Computed values

reaction Ni(EtCp)* → Ni(cyclo[C(CHCH3)CHCHCHCH])* + H* on Ni/Si-terminated NiSi(111); optB88-vdW//rev-vdW-DF2 (remark: this method puts whole depositions too far uphill); reaction energy with each species adsorbed separately -0.63 eV
reaction SiCl₂I* → SiCl₂* + I* on Ru/Si-terminated CsCl-type RuSi(110); rev-vdW-DF2 (remark: not checked against measurements); reaction energy with each species adsorbed separately -0.17 eV
the reaction Ti(CH3CH(CH3)O)4(NH)* → Ti(CH3CH(CH3)O)3(NH)* + CH3CH(CH3)O* on N/Ti-terminated TiN(100); optB88-vdW//rev-vdW-DF2 (remark: this method puts whole depositions too far uphill); reaction energy with each species adsorbed separately 0.06 eV
Si0.5Ge0.5(100)-(2×1), with one H on each dimer atom, reaction Ge-H* + SiH2Cl2 → Ge-Cl* + SiH3Cl, 1.22 nm² cell; ωB97M-V//r2SCAN+rVV10 (remark: not checked against measurements; one random arrangement of the alloy); final-state energy with products adsorbed, relative to reactants at infinite separation -0.13 eV; net reaction energy with reactants and products at infinite separation 0.19 eV; by-product desorption energy 0.31 eV
low-cristobalite SiO₂(101) with 4.9 single silanol groups per square nanometre, reaction O-HfCl3* + OH → O-HfCl2(OH)* + Cl (ligand's substitution by a radical; following O-H* + HfCl4 → O-HfCl3* + HCl; the grafted Hf is bonded to one O and one OH of the surface), 1.63 nm² slab cell; rev-vdW-DF2//r2SCAN+rVV10 (remark: not checked against measurements); net reaction energy including product desorption, from separated reactants to separated products -0.60 eV; ΔE_rxn from the separated reactants to the adsorbed products, prior to desorption -1.00 eV; product desorption energy 0.40 eV
CH₃C(O)CHC(O)CH₂O* + O* → CH₃C(O)CHC(O)CHO* + OH* step on the (111) surface of Cu; RPBE//rev-vdW-DF2 (remark: not checked against measurements); reaction energy with each species adsorbed separately -0.04 eV
surface reaction MoNCl(ads) → MoN(ads) + Cl(ads) on the Mo/N-terminated (001) plane of β-Mo₂N; optB88-vdW//rev-vdW-DF2 (remark: this method puts whole depositions too far uphill); reaction energy with each species adsorbed separately 0.60 eV
Ru(0001) (clean surface), reaction [C2H5O]* + Ru(PhEt)(Et-chd) → [C2H5O]Ru(PhEt)* + Et-chd (Ru(PhEt)(Et-chd) = (1-ethyl-1,4-cyclohexadiene)(ethylbenzene)ruthenium) at a full inhibitor layer of ethanol (bound by EtOH → C2H5O* + ½ H2; 5.7 per nm²), less one molecule per cell,, lateral cell area: 1.57 nm²; rev-vdW-DF2//r2SCAN+rVV10 (remark: not checked against measurements; a spectator ligand has slipped on or left its metal); net reaction energy with reactants and products at infinite separation -0.03 eV
reaction CH₂CHCH* → C₂H₂* + CH₂* on Si-terminated MnP-type RhSi(011) (axes b < a < c); RPBE//rev-vdW-DF2 (remark: not checked against measurements); reaction energy with each species adsorbed separately 0.73 eV
CH₂NH₂* dissociation to CHNH₂* and H* on Mo/Si-terminated t-MoSi₂(110); RPBE//rev-vdW-DF2 (remark: not checked against measurements); reaction energy with each species adsorbed separately 0.36 eV
reaction C5H6* → C5H5* + H* on the Si-terminated TaSi₂(101̄2) surface; r2SCAN+rVV10//rev-vdW-DF2 (remark: not checked against measurements); reaction energy with each species adsorbed separately 0.10 eV
elementary step CHNHC* + * → CHNC* + H* on Ir(111); optB88-vdW//rev-vdW-DF2 (remark: not checked against measurements); reaction energy with each species adsorbed separately 0.23 eV
elementary step PFO* + * → PO* + F* on Rh(111); r2SCAN+rVV10//rev-vdW-DF2 (remark: not checked against measurements; the slab's lower magnetic state isn't used); reaction energy with each species adsorbed separately 0.32 eV
C₂H₆* → 2 CH₃* on Si-terminated NiSi₂(111); rev-vdW-DF2 (remark: not checked against measurements); reaction energy with each species adsorbed separately -1.00 eV
the reaction NH* → H* + N* on Co/Si-terminated CoSi(100); rev-vdW-DF2 (remark: not checked against measurements); reaction energy with each species adsorbed separately 0.68 eV
elementary step PtF₅* → PtF₄* + F* on the Si-terminated (011) surface of PtSi (axes b < a < c); r2SCAN+rVV10//rev-vdW-DF2 (remark: this method puts whole depositions too far uphill); reaction energy with each species adsorbed separately -3.24 eV
Pt(111) (clean surface), reaction Ru(tmm)(CO)3 → C7H5O3Ru* + H* (by C-H scission; Ru(tmm)(CO)3 = tricarbonyl(trimethylenemethane)ruthenium) at a full inhibitor layer of (dimethylamino)trimethylsilane (bound by SiMe3(NMe2) → SiC5H14N* + ½ H2; 1.8 per nm²), lateral cell area: 1.67 nm²; optB88-vdW//r2SCAN+rVV10 (remark: not checked against measurements; other bonds change too; the inhibitors move aside, over an unknown barrier); final-state energy with products adsorbed, relative to reactants at infinite separation -0.58 eV
bond-breaking step that turns adsorbed COH into adsorbed CO plus hydrogen adatom on Al/Ni-terminated NiAl(110); rev-vdW-DF2 (remark: not checked against measurements); reaction energy with each species adsorbed separately -1.04 eV
amorphous Al2O3 with 7.2 OH per nm², reaction O-H* + HfCp(OMe)3 → O-Hf(OMe)3* + CpH (HfCp(OMe)3 = (cyclopentadienyl)trimethoxohafnium), 1.11 nm² cell; ωB97M-V//r2SCAN+rVV10 (remark: not checked against measurements; one patch of a glass that a learned potential made; other bonds change too; the slab has a lower form); final-state energy with products adsorbed, relative to reactants at infinite separation -2.96 eV; net reaction energy with reactants and products at infinite separation -2.30 eV; by-product desorption energy 0.66 eV
W(110) (clean surface), reaction Si2Cl6 → Si(SiCl3)Cl2* + Cl* at a full inhibitor layer of (dimethylamino)trimethylsilane (bound by SiMe3(NMe2) → SiC5H14N* + ½ H2; 2.0 per nm²), lateral cell area: 1.48 nm²; rev-vdW-DF2//r2SCAN+rVV10 (remark: not checked against measurements; other bonds change too; the inhibitors move aside, over an unknown barrier); final-state energy with products adsorbed, relative to reactants at infinite separation -3.34 eV
amorphous HfO₂ with 6.7 OH per 100 Å² of surface, reaction O-H* + Hf(NMe2)4 → O-Hf(NMe2)3* + HNMe2 (Hf(NMe2)4 = tetrakis(dimethylamido)hafnium) at a full inhibitor layer of butanethiol (bound by BuSH + OH* → C4H9S* + H2O; 3.3 per nm²), less one molecule per cell,, lateral cell area: 1.19 nm²; optB88-vdW//r2SCAN+rVV10 (remark: not checked against measurements; one patch of a glass that a learned potential made); final-state energy with products adsorbed, relative to reactants at infinite separation -2.07 eV
amorphous Si₃N₄ substrate covered with NH₂ at 4.3 per nm² and NH at 4.3 per nm², etch step (*N)2SiF2 + HCl(g) → (*N)SiClF2 + *NH (HCl breaking the Si-N back bond; once the site has reacted with 1 HF), at the Si atom initially bonded to two F (1.59, 1.61 Å) and two N (1.73, 1.75 Å), 1.73 Å bond cleaved, 1.16 nm² surface cell; rev-vdW-DF2//r2SCAN+rVV10 (remark: not checked against measurements; its edge-sharing tetrahedra may be unusually reactive; one patch of a glass that a learned potential made; one site of one small amorphous model; the surface is metastable, as it has a lower form); reaction energy from separated reactants to product 0.74 eV
Si(100) 2×1 with both atoms of every dimer bearing one F, etch step (*Si)SiF3 + F(g) → *Si• + SiF4(g) (F• breaking the last Si-Si back bond; once the site has reacted with 2 F2), lateral cell area of 1.18 nm²; HSE06-D3(BJ)//r2SCAN+rVV10 with a ωB97M-V cluster correction (remark: not checked against measurements; its electronic state is in doubt); ΔE_rxn (separated reactants → adsorbed products, before desorption) -4.72 eV; E_des of the gaseous product 0.38 eV
non-crystalline Si₂N₂O, reaction Si-O + NH3 → Si-NH2 + H-O of one molecule with one Si-O bond, one site selected for low final-state energy, d(Si–O) = 1.67 Å, ∠Si–O–Si = 89°, attacked Si with 2 O and 2 N neighbors, leaving O with 2 Si; PBE0-D3(BJ) on r2SCAN+rVV10 geometries (remark: the same calculation in r2SCAN+rVV10 missed its lab check on reaction energies; a learned potential made the glass; other bonds change too); Δ_rE relative to the infinitely separated molecule and glass, negative if exoergic -0.22 eV